Computed values

breaking of the Ti-O bond by aqueous F⁻ in titanium silicate modeled as the cluster Ti(OH)3-OSi(OH)3, microsolvated by 3 extra waters, 1 mol/L etchant, metal binds the entering ligand first by ωB97M-V/SMD//B3LYP-D4 (remark: this method missed its lab check; includes the metal's uptake of water; the metal may hold too few waters; forms with a further bridge, which can be much lower, were left out) => Gibbs free energy change from the separated reactants to the product complex at 25 °C -0.1 kJ mol⁻¹
cubic Si (Fd-3m), As on Si's site at the extrinsic stacking fault on (111), 0 charge state, its own carrier present, heavy-doping regime by r²SCAN (VASP) => V_rel (far from the fault) 0.1 Å^3
Ru(0001) surface with a (2×2) quarter-monolayer oxygen overlayer at hcp sites and 7.9 subsequently adsorbed chlorine atoms per nm², removal of one surface atom as RuO2Cl2(g), 1.01 nm² supercell by rev-vdW-DF2//r²SCAN+rVV10 (remark: not checked against measurements; an upper bound) => removal energy at the easiest site found, with any ligands taken from the surface 6.05 eV
isolated neutral H–V atom pair, energies in the center-of-mass system, collision at zero impact parameter, lowest state found by scalar-relativistic Hartree-Fock (remark: not checked against measurements) => apsis of the collision at 1 eV 1.219 Å, apsis of the collision at 3 eV 1.109 Å, apsis of the collision at 10 eV 0.892 Å, apsis of the collision at 30 eV 0.652 Å, apsis of the collision at 100 eV 0.4383 Å, apsis of the collision at 300 eV 0.2813 Å
Li2Si (R-3m), r2SCAN structure by LAK + Boltzmann transport with a constant mean free path (remark: the same calculation in r2SCAN missed its lab check; so anisotropic that a polycrystal's value can lie far from the mean) => low-field Hall coefficient R0 for H ∥ a at T = 295 K -3.91 ×10⁻¹⁰ m³/C, normal Hall coefficient at 295 K in a weak magnetic field parallel to c (negative for n-type conduction) -2.05 ×10⁻¹⁰ m³/C, ordinary Hall coefficient R0 in the weak-field limit at 295 K, averaged over directions (negative for electron-like carriers) -3.29 ×10⁻¹⁰ m³/C
amorphous In-Ga-Zn oxide (In:Ga:Zn = 1:2:1), In atom (neighbours O at 2.08, 2.13, 2.15, 2.16 and 2.27 Å; nearest metal In at 3.21 Å), defect-free, quenched sample 1 by HSE06 ΔSCF on r²SCAN geometries (remark: not checked against measurements; a learned potential made the glass) => In 3d core-level binding energy shift relative to the In average in the defect-free film 0.11 eV
non-crystalline InGaZnO4, Ga atom (bonded to 4 O; to 5 O without the defect; 2.51 Å from the defect) at interstitial H (charge -1; as a hydroxyl; nearest metals Zn at 2.4 Å, Ga at 2.5 Å, Ga at 2.5 Å, In at 2.7 Å and Zn at 3.2 Å) by DFT-r2SCAN (remark: not checked against measurements; a learned potential made the glass; metals trap two of the electrons, and in HSE06 such forms are almost never as stable as charge +1; includes a lasting rearrangement of the glass; without the cell's charged background, about 0.2 eV higher per unit of positive charge; with the core hole its sign may differ) => ΔEB(Ga 1s, initial state) with respect to the pristine-film Ga average 0.02 eV, change in the atom's initial-state Ga 1s binding energy on introducing the defect -0.11 eV
the gas-phase reaction AlCp3 + H2O → AlCp2(OH) + CpH by ωB97M-V//PBE0-D3(BJ) (remark: not checked against measurements) => ΔH_rxn at 298 K -81.0 kJ mol⁻¹, ΔGr at 298 K and 1 bar -84 kJ mol⁻¹, ΔGr at 500 K and 1 bar -88 kJ mol⁻¹, ΔGr at 700 K and 1 bar -92 kJ mol⁻¹
amorphous Al2O3 surface bearing 7.2 OH groups per nm², MoCl5 adsorbed on a full inhibitor layer of acetylacetone (enol) (bound by Hacac + OH* → C5H7O2* + H2O; 3.6 per nm²), less one molecule per cell,, surface cell area 1.11 nm² by r²SCAN+rVV10 (remark: not checked against measurements; a better pose may have been missed; one patch of a glass that a learned potential made; the adsorbed precursor has a lower state, perhaps behind a barrier; the slab has a lower form) => molecular ΔE_ads (negative for binding) -0.75 eV
4H-SiC, chromium incorporated on the silicon sublattice (Cr_Si), 4H polytype, charge +1, spin 1/2, on the hexagonal site of Si, about C1 symmetry, nucleus: Cr with 4 C at 1.89 to 1.90 Å, part of the defect and with the most spin by DFT-HSE06 (remark: transition-metal guests' couplings missed their lab check; the orbital term is left out, and may be large) => Fermi contact hyperfine coupling of ⁵³Cr 15.9 MHz, ⁵³Cr dipolar hyperfine coupling A_dip (A∥ = A_iso + 2A_dip) 21.7 MHz
amorphous Si44N62H26 (a model of SiN:H at 20 at.% H concentration), reaction Si-H + H2S → Si-SH + H2 of one molecule with one Si-H bond, local environment of one 1.48 Å bond selected for an energetically low transition state: target Si linked to 1 H and 3 N, outgoing H to 1 Si by PBE0-D3(BJ) on r²SCAN+rVV10 geometries (remark: barely checked against measurements; the glass is a bond-switching model; other bonds change too; probably about 0.2 eV too low, to judge by coupled cluster on molecules) => ΔE‡ (relative to the separated gas molecule and glass) 0.95 eV, ETS − E(lowest state of the molecule beside the bond) 1.82 eV
a 5-layer stack of WS2 in AbA BaB AcA CbC BcB stacking, sites lettered from the bottom, anions in capitals by rev-vdW-DF2 with spin-orbit coupling (remark: not checked against measurements) => computed electronic band gap 0.9 eV
amorphous HfO2 bearing 6.7 OH groups per square nanometer, S atom (in ClOS; bonded to O and Cl, and to O of the surface; accepting an H bond from O) of reacted SOCl2 (split into ClO2S (with O from the slab, on Hf) and Cl (on Hf)), adsorbed at an areal density of 0.84/nm² by HSE06 ΔSCF on r²SCAN+rVV10 geometries (remark: not checked against measurements; one small patch, and a learned potential made the glass; other products may be lower; less sure, as electrons probably drifted into a level that the hole pulls down) => S 2p3/2 CLS (ref. S bonded to O and 2 Cl in SOCl2 gas) -2.79 eV
gas-phase oxidative-addition TS for Rh(CH2CHCH2)(CO)2 + Si2H6 → Rh(CH2CHCH2)(SiH3)2(CO)2, S = 0 pathway by ωB97X-D3(BJ) => breaking Si–Si bond length 2.38 Å, Mayer BO (Si-Si, breaking) 0.86, Rh-Si distance (shorter forming bond) 2.83 Å, Rh-Si Mayer bond order (shorter forming bond) 0.22, Rh-Si distance (longer forming bond) 2.90 Å, Rh-Si Mayer bond order (longer forming bond) 0.19
3R-MoS2 (R3m), F on S's site, on the 3a site with 3 Mo neighbours at a mean 2.40 Å by r²SCAN+rVV10 with HSE06 band edges (remark: a charge may not be stable; this method missed its lab check) => minimum stable charge state -1 e
amorphous indium gallium zinc oxide with an atomic ratio of In:Ga:Zn = 10:1:1, In atom (bonded to 5 O at 2.10 to 2.26 Å), melt-quench model no. 3, without defects by HSE06 on r²SCAN geometries (remark: such values missed their lab check, which had only other elements; a learned potential made the glass) => C_Q(¹¹⁵In) -100 MHz
planar-constrained hexagonal h-GaN with 8.33% of the cations replaced by La, Ga44La4N48 SQS supercell, one configuration, coherent with wurtzite (0001) at 0% biaxial strain by HSE06 on r²SCAN+rVV10 geometries (remark: not checked against measurements) => total energy relative to the wurtzite-structure film 500.3 meV per formula unit
Me2AlCl on bare GaSb(110), non-dissociative adsorption, θ = 0.63 nm⁻² by r²SCAN+rVV10 => net atoms-in-molecules (Bader) charge on the adsorbate -0.02 e, adsorption-induced vacuum level shift 0.04 eV
gas-phase reaction CoO → Co + O by a collision-limit estimate on r²SCAN-D4//PBE0-D3(BJ) with Lindemann falloff (remark: not checked against measurements) => log10 of an upper bound on the rate constant in s⁻¹ at 300 °C, in 100 Pa of N2 -32.5
amorphous indium gallium zinc oxide with an atomic ratio of In:Ga:Zn = 1:4:1, O vacancy (charge +1; the missing O was bonded to 2 Ga and 1 Zn; nearest metals Zn at 1.8 Å, Ga at 1.8 Å, Ga at 2.3 Å, Zn at 3.5 Å and In at 3.6 Å) by HSE06 on r²SCAN geometries (remark: not checked against measurements; a learned potential made the glass; this form is never the stable one in HSE06) => square root of the second central moment of the full EPR spectrum due to In, Ga and H hyperfine interactions 73.3 mT, residual In, Ga and H hyperfine-induced ESR width without the dominant nucleus (SD of the full spectrum about its centre) 5.8 mT, fractional spin participation ratio in a supercell of approximately 170 atoms 0.032
elementary step BBB* + * → B2* + B* on C54-TiSi2(111) with Si termination by harmonic transition-state theory on optB88-vdW//rev-vdW-DF2 (remark: the same calculation in rev-vdW-DF2 missed its lab check on barriers; the surface itself rearranges; only an estimate, as no saddle converged) => log10 of the rate constant of the forward reaction in s⁻¹ at 200 °C 6.8, log10 of the rate constant of the forward reaction in s⁻¹ at 300 °C 7.9, log10 of the rate constant of the forward reaction in s⁻¹ at 400 °C 8.6, 300 °C reverse rate constant per site at unit coverages, log10(k/s⁻¹) 5.6
amorphous In-Ga-O with In:Ga = 3:1, Ga atom (bonded to 4 O; 2.73 Å from the defect) at an O vacancy (charge 0; the missing O was bonded to 1 In and 2 Ga; nearest metals Ga at 1.5 Å, In at 1.9 Å, Ga at 2.4 Å, Ga at 2.7 Å and Ga at 3.5 Å) by LAK on r²SCAN geometries (remark: such values missed their lab check; a learned potential made the glass) => ⁷¹Ga quadrupolar coupling constant C_Q -12.6 MHz
gas-phase NH2⁺ formation via e⁻ + ZnH(NH2) → ZnH + NH2⁺ + 2e⁻ by r²SCAN-D4//ωB97X-D3(BJ) (remark: not checked against measurements) => thermochemical threshold at 0 K 14.52 eV
La3AlC (Pm-3m), r2SCAN structure by HSE06 + Boltzmann transport with a constant mean free path (remark: not checked against measurements) => [ρ(B) − ρ(0)]/ρ(0) (orbital, B ⊥ J, mean of three axes, Bλ = 100 T nm) 5.6 %, [ρ(B) − ρ(0)]/ρ(0) (orbital, B ⊥ J, mean of three axes, Bλ = 1000 T nm) 110 %, orbital Δρ∥/ρ0 averaged over three axes at Bℓ = 100 T·nm 3.0 %, orbital Δρ∥/ρ0 averaged over three axes at Bℓ = 1000 T·nm 23 %